Calculated properties

PBEsol on r2SCAN geometries predicts that the mean line of the regular Al atoms 3 to 5.5 Å from the metal in the amorphous Al2O3 in a stack of amorphous Al2O3 sandwiched between two Mo(110) electrodes (remark: one small model of the interface; the stack has a lower, rebuilt form; the frozen core made Al's shifts 12% off in test molecules) has a σ(ΔEB) over atoms for Al 2p (initial state) of 0.25 eV.